DFT results

Crystal, System, Method, Remark, Result
migration of the P atom deeper into Nb at its (110) surface, "1.6 P per nm², inward diffusion, most stable site on the surface to most stable site at 2.15–4.3 Å depth", r2SCAN+rVV10 + harmonic transition-state theory on rescaled rev-vdW-DF2 geometries and vibrations, not checked against measurements, log10 k (k in s⁻¹) at 200 °C -25.2; log10 k (k in s⁻¹) at 300 °C -18.7; log10 k (k in s⁻¹) at 400 °C -14.1
H diffusion into the stepped Rh(211) surface, "weakest-bound H, 9.9/nm² coverage (7 per cell), rest still adsorbed on the surface, transfer from the most stable site 0–2.15 Å deep to the most stable site 2.15–4.3 Å deep, no tunneling correction", rev-vdW-DF2 + harmonic transition-state theory, not checked against measurements, log10 k (k in s⁻¹) at 200 °C 7.0; log10 k (k in s⁻¹) at 300 °C 8.1; log10 k (k in s⁻¹) at 400 °C 8.8
Zn₂SiO₄ glass, "reaction Si-O + NH3 → Si-NH2 + H-O of one molecule with one Si-O bond, attack at Si with 4 O nearest neighbors, breaking a typical 1.61 Å bond to O, which has 1 Si and 2 Zn neighbors and bond angles of 108° and 143° with that bond", transition-state theory on r2SCAN+rVV10, "not checked against measurements; a learned potential made the glass; other bonds change too; may be several orders of magnitude too high; the search is unsure in glasses with a metal; includes the molecule's move from another atom, where it may react more easily; the attacked bond doesn't fully break; no tunnelling or back reaction", "log₁₀ of the elementary-step rate constant in s⁻¹ once the molecule has reached the bond, at 25 °C -15.1"
inward diffusion of H at the Mo(111) surface, "1.9 H atoms/nm², from its most stable site on the surface to that up to 2.15 Å deep, no tunneling", rev-vdW-DF2 + harmonic transition-state theory, "this method missed its lab check; run without spin, though it may be magnetic", log10 k (k in s⁻¹) at 200 °C -3.4; log10 k (k in s⁻¹) at 300 °C -0.6; log10 k (k in s⁻¹) at 400 °C 1.4
migration of the F atom deeper into tetragonal MoSi₂ at its Si-terminated (112) surface, "F overlayer of areal density 9.7 nm⁻² (8 atoms per cell), most weakly held atom penetrating from its optimal site on the surface to its optimal site no more than 2.15 Å beneath it, remainder left adsorbed", RPBE + harmonic transition-state theory on rescaled rev-vdW-DF2 geometries and vibrations, "not checked against measurements; a whole plane shifted sideways, so it may depend on the slab's size; a lower route may have been missed; rough, as the saddle is mainly a motion of other atoms", log10 k (k in s⁻¹) at 200 °C -52.3; log10 k (k in s⁻¹) at 300 °C -41.0; log10 k (k in s⁻¹) at 400 °C -33.0
outward hopping of atomic O at the Ru(101̄1) facet, "15.1 O/nm² adlayer (10 per cell), initial state: weakest-bound atom at its most stable site up to 2.15 Å deep, final state: at its most stable surface site, others adsorbed throughout", r2SCAN+rVV10 + harmonic transition-state theory on rescaled rev-vdW-DF2 geometries and vibrations, not checked against measurements; a lower route may have been missed; the highest saddle may be that of a move along the surface, log10 k (k in s⁻¹) at 200 °C -1.0; log10 k (k in s⁻¹) at 300 °C 1.5; log10 k (k in s⁻¹) at 400 °C 3.3
P diffusion toward the bulk at the Al-terminated RuAl(100) surface, "1.4 P per nm², inward diffusion, most stable site on the surface to most stable site at 2.15–4.3 Å depth", rev-vdW-DF2 + harmonic transition-state theory, not checked against measurements; the saddle leads to a state with a displaced host atom, log10 k (k in s⁻¹) at 200 °C -31.8; log10 k (k in s⁻¹) at 300 °C -24.1; log10 k (k in s⁻¹) at 400 °C -18.7